ordered Ga₀.₅Al₀.₅Sb (R3m, rhombohedral), gap: own, wavelength: 589, thickness: 500 | r2SCAN with independent particles and HSEsol's gap | polarization anisotropy of the absorption onset 0.13 eV | α at λ = 589 nm 4.86 per μm | photovoltaic efficiency limit for an absorber thickness of 500 nm 27.6 % | ε∞ (IPA) 11.60
CaAl₂Se₂S₂ (Cccm, orthorhombic), gap: HSE06, wavelength: 589, thickness: 500 | r2SCAN with independent particles and HSE06's gap | polarization anisotropy of the absorption onset 0.27 eV | α at λ = 589 nm 0.00 per μm | photovoltaic efficiency limit for an absorber thickness of 500 nm 0.0 % | ε∞ (IPA) 4.96 | Abbe number (νd) 21.2
Cd4TeSe3 (Pmm2), gap: HSE06, wavelength: 589, thickness: 500 | r2SCAN with independent particles and HSE06's gap | polarization anisotropy of the absorption onset 0.17 eV | α at λ = 589 nm 5.35 per μm | photovoltaic efficiency limit for an absorber thickness of 500 nm 29.0 % | ε∞ (IPA) 6.49
CdZn2O3 (Imm2), gap: HSE06, wavelength: 589, thickness: 500 | r2SCAN+rVV10 with independent particles and HSE06's gap | polarization anisotropy of the absorption onset 0.01 eV | α at λ = 589 nm 9.46 per μm | photovoltaic efficiency limit for an absorber thickness of 500 nm 28.5 % | ε∞ (IPA) 4.51